Calculated properties

[r²SCAN+rVV10 on r²SCAN geometries] added Co atom in a-ZnSnO₃, Fermi energy at midgap (remark: not checked against measurements; a learned potential made the glass; charge or spin leaves the guest in some cells): thermodynamically stable charge state = 2 e
[r2SCAN] isolated Ni atom dissolved in borosilicate glass (B/Si = 4/15), Fermi energy at midgap (remark: not checked against measurements; the glass is a bond-switching model): thermodynamically stable charge state = 1 e